ordered Cd0.25Hg0.25Zn0.5Te (space group Cm, no. 8) | PBEsol | Debye temperature ΘD from the average sound velocity: 176.1 K